Computed values

According to r²SCAN+rVV10, Br4CaGe (C2/m) has an in-plane electron mass of 0.41 mₑ, a me* (DOS) of 0.69 mₑ, a conduction-band effective DOS at 300 K of 1.4e+19 per cm³, an energy of the next conduction band above the lowest one of 1.00 eV, a hole effective mass mp* of 1.2 mₑ and an in-plane hole effective mass of 1.0 mₑ. According to r²SCAN+rVV10, C6H12CaO12Zn (C2/c) has an in-plane electron mass of 1.8 mₑ, a me* (DOS) of 1.7 mₑ, a conduction-band effective DOS at 300 K of 5.4e+19 per cm³, an energy of the next conduction band above the lowest one of 0.00 eV, a hole effective mass mp* of 15 mₑ and an in-plane hole effective mass of 12 mₑ.